First-principles data

compound & space group & system & theory & remark & result \\
\hline
dipalladium silicide & #189 & Na incorporated on the Pd sublattice (Na_{Pd}), most stable of the symmetry-inequivalent sites & r2SCAN meta-GGA & - & q_Bader(Na) 0.79 e; Na magnetic moment 0 μ_B; Ω_rel 5.1 Å3; d_min(Na-Pd) 2.78 Å; d_min(Na-Si) 2.80 Å \\
Ir(111) (clean surface) & - & C atom (in C8H20N2Si; bonded to N and 3 C; C-N 1.49 Å, C-C 1.53 Å) of reacted SiH2(NHtBu)2 (split into C8H20N2Si (on Ir) and 2 × H (on Ir)), coverage 0.63 × 10¹⁴ cm⁻² & RPBE ΔSCF on r2SCAN+rVV10 geometries & not checked against measurements; other products may be lower; a charge-transfer final state, so the main line may lie higher & core-level C 1s binding-energy shift (relative to C bonded to N and 3 C in gaseous SiH2(NHtBu)2, after adding the adsorbate-free surface's work function) -0.23 eV \\
surface reaction NH3(ad) → NH2(ad) + H(ad) on ethylbenzene-modified Mo(321) (1.2 molecules nm⁻²) & - & 1.67 nm² cell, PhEt: ethylbenzene & rev-vdW-DF2 & this method missed its lab check on clean surfaces' barriers & transition-state energy relative to the adsorbed reactant 0.55 eV; E_TS − E(separately adsorbed products) 2.02 eV \\
elemental silicon & #227 & ruthenium replacing silicon at the Shockley partial of 90° character, Burgers vector 1/6⟨112⟩, line along ⟨110⟩, glide plane (111), core structure: glide set, with the single-period reconstruction, one defect per 15.4 Å of line & r2SCAN meta-GGA & this method missed its lab check & binding energy to the dislocation (positive = attractive) at a Fermi level 0.08 eV above the VBM 0.61 eV; binding energy to the dislocation (positive = attractive) at a Fermi level 0.59 eV above the VBM 0.86 eV \\
single niobium adatom at an A-type step, with its square microfacet, on Co(0001) & - & - & transition-state theory on r2SCAN+rVV10 with RPBE's prefactor & this method missed its lab check on barriers; the prefactor is assumed, and may be tenfold off & frequency per pathway of exchange descent at the step edge at 25 °C 1.3e+08 s⁻¹; frequency per pathway of exchange descent at the step edge at 100 °C 9.4e+08 s⁻¹; frequency per pathway of exchange descent at the step edge at 250 °C 9.1e+09 s⁻¹; frequency per pathway of exchange descent at the step edge at 400 °C 3.2e+10 s⁻¹ \\
atomic H adsorbed on Al-terminated γ-TiAl(110) precovered with 6.6 H per nm² & - & periodic surface cell of 1.37 square nanometres & r2SCAN+rVV10//rev-vdW-DF2 & the same calculation in rev-vdW-DF2 missed its lab check on clean surfaces; the layer has a lower arrangement that the search missed; the slab's lower magnetic state isn't used & formation energy E_f with respect to gaseous H2 -0.37 eV; adsorption energy relative to that on the clean surface (positive = destabilized) 0.26 eV \\
amorphous indium zinc oxide with an atomic In:Zn ratio of 2:1 & - & O atom (bonded to 3 In and 1 Zn; 3.89 Å from the defect) at an O vacancy holding one H (charge +1; as H on metal; the missing O was bonded to 4 In; nearest metals In at 1.9 Å, In at 2.1 Å, In at 2.4 Å, In at 2.6 Å and In at 3.3 Å) & r2SCAN meta-GGA & such values missed their lab check; a learned potential made the glass & oxygen-17 quadrupolar coupling C_Q 3.45 MHz; asymmetry parameter of the nuclear quadrupole interaction 0.30 \\
zinc blende gallium monoarsenide & #216 & vacancy–S complex (V_{Ga}–S_{As}), charge 0, spin 1, about Cs symmetry, nucleus: Ga with 4 As at 2.46 to 2.48 Å, 4.5 Å from the atom with the most spin, mean of 2 alike & HSE06 hybrid DFT & the ground state is unsure; the isotropic part lacks core polarization & smallest-magnitude principal value of the ⁶⁹Ga hyperfine tensor 9.64 MHz; gallium-69 hyperfine parameter along the principal axis of second-strongest coupling 10.7 MHz; largest-magnitude principal value of the ⁶⁹Ga hyperfine tensor 25.3 MHz \\
hydroxylated monoclinic HfO2(001), with 7.6 bridging OH per nm² & - & surface O atom (bonded to 2 Hf; accepting an H bond from N; 0.8 Å below the adsorbate-free surface's top heavy atom) beside reacted Sn(NMe2)4 (turned into C8H25N4Sn (with H from the slab, on Hf and O)), coverage 0.95 per nm² & r2SCAN+rVV10 & other products may be lower & shortest O-Hf bond distance 1.99 Å; max. O-Hf bond distance 2.03 Å; length of the hydrogen bond accepted from nitrogen, measured between H and the acceptor 1.60 Å \\
amorphous In-Zn oxide (In:Zn = 5:1) & - & O atom (bonded to 2 In and 2 Zn; 3.17 Å from the defect) at an O vacancy (charge +2; the missing O was bonded to 2 In and 1 Zn; nearest metals Zn at 2.3 Å, In at 2.3 Å, In at 2.5 Å, Zn at 3.0 Å and Zn at 3.1 Å) & r2SCAN meta-GGA & such values missed their lab check; a learned potential made the glass; the sign means little, as η is near 1 & oxygen-17 quadrupolar coupling C_Q -1.03 MHz; asymmetry parameter of the nuclear quadrupole interaction 0.99 \\
amorphous InGaZnO4 generated with a cooling rate of 3 K/ps & - & Zn atom (bonded to 4 O; to 5 O without the defect; 2.37 Å from the defect) at an O vacancy holding one H (charge -1; as H on metal; the missing O was bonded to 2 In and 2 Zn; nearest metals In at 1.7 Å, Zn at 1.9 Å, In at 2.1 Å, Zn at 2.4 Å and Ga at 3.4 Å) & HSE06 on r2SCAN geometries & such values missed their lab check; a learned potential made the glass; it may ionize in a larger cell; metals trap two of the electrons, and in HSE06 such forms are almost never as stable as charge +1 & C_Q(⁶⁷Zn) 24.2 MHz \\
zirconium(III) nitride & #225 & bound Ar–vacancy pair, with the vacancy on the N site, & r2SCAN+rVV10 on rescaled r2SCAN geometries & not checked against measurements; the small cell strains the interstitial, raising its energy & log10 of the vacancy concentration per host atom required to trap 50% of the Ar at 100 °C -59.7; log10 of the vacancy concentration per host atom required to trap 50% of the Ar at 400 °C -33.0; log10 of the vacancy concentration per host atom required to trap 50% of the Ar at 800 °C -20.6 \\
individual Na atom on an uncovered InAs(110) substrate & - & - & rev-vdW-DF2 & the same calculation in r2SCAN+rVV10 missed its lab check on barriers & activation energy for adatom hopping along the easiest direction 0.232 eV; activation energy for adatom hopping in the second easiest direction 0.565 eV \\
bare θ-TaN(0001), ending in Ta & - & ordered monolayer of the phosphonic acid C18H39O3P (R-PO(OH)2 → RPO3H* + ½ H2, R = octadecyl), packing density 3.36 molecules/nm², 1 per supercell & rev-vdW-DF2 & this kind of calculation missed its lab check; a packing that reacted further is lower, so the layer may not last & height of the monolayer's topmost atom above that of the uncoated surface, excluding hydrogen atoms 17.1 Å \\
transition state of the gas-phase ligand exchange Rh(EtCp)(cod) + AlH3 → RhH(cod) + AlH2(EtCp) & - & singlet path, step 1 of 2; cod: 1,5-cyclooctadiene & ωB97X-D3(BJ) & - & d(Rh–C) for the bond broken by the reaction 2.20 Å; Rh-C Mayer bond order (bond broken by the reaction) 1.43; d(Al–H) for the bond broken by the reaction 1.60 Å; Al-H Mayer bond order (bond broken by the reaction) 0.77; Rh–H separation for the bond created by the reaction 2.25 Å; Rh-H Mayer bond order (bond formed by the reaction) 0.18 \\
zinc blende Al0.75Sc0.25N with As on 4.17% of the anion sites & - & no applied stress, one SQS realization with cell contents Al36Sc12N46As2 & r2SCAN+rVV10 & not checked against measurements & unit-cell dimension a 4.539 Å \\
amorphous gallium zinc oxide with an atomic Ga:Zn ratio of 1:1 & - & O atom (bonded to 1 Ga and 2 Zn; 3.39 Å from the defect) at interstitial H (charge -1; as a hydroxyl; nearest metals Zn at 2.5 Å, Ga at 2.6 Å, Ga at 2.6 Å, Zn at 2.7 Å and Zn at 2.9 Å) & LAK on r2SCAN geometries & such values missed their lab check; a learned potential made the glass; metals trap two of the electrons & oxygen-17 quadrupolar coupling C_Q 3.46 MHz \\
one Sr atom on free-standing monolayer 1H-WS2 with two neighbouring S vacancies in the upper face & - & - & rev-vdW-DF2 on r2SCAN+rVV10 geometries & not checked against measurements & through-sheet diffusion barrier from above, starting at the landing site 8.98 eV; penetration barrier from below, relative to the landing site 9.20 eV \\
wurtzite GaN & P63mc & Ca on Ga's site next to Mn on Ga's site, charge +1, spin 1, about Cs symmetry, nucleus: Ga with 4 N at 1.92 to 2.02 Å, 3.17 Å from the atom with the most spin, mean of 2 alike & r2SCAN on HSE06 geometries & - & C_Q(⁶⁹Ga) 22.2 MHz; N↑ − N↓ in the atom's Voronoi cell 0.009 electrons \\
an O dangling bond (backed by two Hf) with added H near the interface of amorphous HfO2 on monolayer WS2 & - & 1.5 Å into the amorphous HfO2 from interface 2 & HSE06+D3(BJ) & one site in one model; a lower structure may be missing; not checked against measurements & energy of the passivation reaction with H2 molecules as the atom reservoir, Fermi level at the mid-gap of monolayer WS2, exothermic < 0 -1.86 eV \\
reaction IrCl(CO)* → IrCl* + CO* on Si-terminated IrSi(011) (axes b < a < c) precovered with 2.5 Cl per nm² & - & periodic surface cell of 1.57 square nanometres & r2SCAN+rVV10//rev-vdW-DF2 & this method puts whole depositions too far uphill; an adsorbed state may be short-lived & reaction energy E_rxn, non-interacting separate adsorbates 0.57 eV \\
monoclinic zirconium(IV) oxide & - & Sc–C complex (Sc_{Zr}–C_{O}), charge +1, spin 1, on the O site with 3 Zr at a mean 2.09 Å, about C1 symmetry, nucleus: Zr with 6 O at 2.04 to 2.33 Å and 1 C at 2.46 Å, 2.46 Å from the atom with the most spin & PBEsol on HSE06 geometries & the isotropic part lacks core polarization & ⁹¹Zr anisotropic hyperfine coupling constant b (A∥ = a + 2b) -5.32 MHz \\
surface reaction SiH3Cl(ads) → SiH2Cl(ads) + H(ads) on Ni/Si-terminated NiSi(111) initially covered with PF3 at 2.6 per nm² & - & periodic surface cell of 1.16 square nanometres & RPBE//rev-vdW-DF2 & not checked against measurements; an adsorbed state may be short-lived & reaction energy E_rxn, non-interacting separate adsorbates -1.24 eV \\
cubic Al4Sb3As & P-43m, cubic & Br replacing As, ordered phase of the alloy & r2SCAN+rVV10 with HSE06 band edges & - & zero-phonon line (ZPL) for hole capture at q = +1 1.08 eV; reorganisation energy λ for hole capture by a centre of charge +1 0.46 eV; average vibrational quantum for hole capture by a center of charge +1 14 meV; Huang–Rhys factor S (lower bound, hole capture, q = +1) 32.5; ΔE_b (classical, nonradiative hole capture, q = +1) 0.21 eV; 300 K emission peak width (FWHM) for capture of a VBM hole by the +1 charge state 0.37 eV \\
gaseous AlCp & - & name: (cyclopentadienyl)aluminium & G0W0@ωB97X-D3(BJ)//ωB97X-D3(BJ) & not checked against measurements & E_B of occupied level 2 (numbered from the HOMO, degenerate levels grouped) 9.4 eV; E_B of occupied level 3 (numbered from the HOMO, degenerate levels grouped) 13.4 eV; E_B of occupied level 4 (numbered from the HOMO, degenerate levels grouped) 14.1 eV; E_B of occupied level 5 (numbered from the HOMO, degenerate levels grouped) 14.5 eV; E_B of occupied level 6 (numbered from the HOMO, degenerate levels grouped) 17.9 eV; E_B of occupied level 7 (numbered from the HOMO, degenerate levels grouped) 18.3 eV \\
gas-phase dissociation CoCp(CO)(thf) → Co(CO)(thf) + Cp & - & thf: tetrahydrofuran & ωB97M-V//ωB97X-D3(BJ) & not checked against measurements; a ground state's spin is unsure & bond dissociation energy (BDE) at 0 K 3.05 eV \\
zircon-type hafnium(IV) silicate & - & Cu incorporated on the Si sublattice (Cu_{Si}) & HSE06 hybrid DFT & less sure for a partly filled d or f shell; the host's gap may be too narrow; this method missed its lab check & trap level E_t − E_v (+1/0) 0.48 eV; trap depth E_c − E_t (+1/0) 6.76 eV; trap level E_t − E_v (0/-1) 1.25 eV; trap depth E_c − E_t (0/-1) 6.00 eV; trap level E_t − E_v (-1/-2) 2.86 eV; trap depth E_c − E_t (-1/-2) 4.39 eV \\
the reaction SiH3Cl* → SiH2Cl* + H* on Si-terminated C54-TiSi2(111) precovered with 3.7 N(CH3)2 per nm² & - & 1.36 nm² cell & harmonic transition-state theory on RPBE//rev-vdW-DF2 & the layer rearranges into a higher form than its reference, and a lower one may exist; no saddle, as the path falls straight to the products & log10(k_rev/s⁻¹) at 300 °C, per site at unit coverages 6.4 \\
2H-aluminium nitride & - & N–N complex (N_{i}–N_{i}), charge +1, spin 1/2, about C1 symmetry, nucleus: Al with 5 N at 1.78 to 2.28 Å, 2.28 Å from the atom with the most spin & PBEsol on HSE06 geometries & the isotropic part lacks core polarization & ²⁷Al isotropic hyperfine coupling constant 27.1 MHz; ²⁷Al dipolar hyperfine coupling b (A_∥ = a_iso + 2b) 1.77 MHz \\
amorphous phase of In-Ga-Zn-O with 1:4:1 cation stoichiometry & - & Ga atom (bonded to 4 O; to 5 O without the defect; 2.34 Å from the defect) at interstitial H (charge -1; as a hydroxyl; nearest metals Ga at 2.3 Å, Ga at 2.5 Å, Ga at 2.5 Å, Ga at 2.6 Å and Ga at 2.7 Å) & r2SCAN meta-GGA & such values missed their lab check; a learned potential made the glass; it may ionize in a larger cell; metals trap two of the electrons, and in HSE06 such forms are almost never as stable as charge +1 & quadrupole interaction constant C_Q of the ⁷¹Ga nucleus -26.1 MHz; asymmetry parameter of the nuclear quadrupole interaction 0.78 \\
tungsten(IV) sulfide & - & W PKA, 2H, atom with 6 S neighbours, 150-atom supercell, 0 K, lattice constants from r2SCAN+rVV10, PKA direction ≈3° from [10-10], 65° from the direction to a bonded neighbour, path passing 1.4 Å from the W atom 2.8 Å along it, one MD run with a 35.7 eV PKA & r2SCAN molecular dynamics & - & E_kin of the PKA at 96.46 fs 0.32 eV; E_kin of the PKA at 144.02 fs 0.24 eV; E_kin of the PKA at 213.03 fs 0.65 eV; E_kin of the PKA at 317.05 fs 1.82 eV; E_kin of the PKA at 470.63 fs 0.90 eV; E_kin of the PKA at 707.81 fs 0.36 eV \\
interstitial H near the interface of orthorhombic Hf0.5Zr0.5O2(100) on amorphous Al2O3 & - & 1.4 Å into the orthorhombic Hf0.5Zr0.5O2 from interface 1, bonded to 1 O + 1 Zr at charge +1, bonded to 2 Hf + 1 Zr at charge -2, Fermi level at the VBM of orthorhombic Hf0.5Zr0.5O2, against H2 molecules & HISS & one site in one model; the H stays a proton, with its electrons on the stack's own atoms; not checked against measurements & E^f (q = 0) 2.55 eV \\